Task: estimate the DFT-r2SCAN result for LaPdSi₂Zn in I-4m2, No. 119.
Answer: mean Bader charge (La) 1.51 e, mean Bader charge (Pd) -0.83 e, mean Bader charge (Zn) 0.14 e and mean Bader charge (Si) -0.41 e